First-principles data

crystal  space group  case  functional  result
D022 TaAl3  -  -  WC  electronic density of states near the Fermi level (within about 0.2 eV) 0.164 states/eV per atom; mean carrier speed at the Fermi energy 3.450 10⁵ m/s
VMo3N4  P2/m  on the lattice of NbMo3N4  GGA-PBEsol  electronic density of states near the Fermi level (within about 0.2 eV) 0.560 states/eV per atom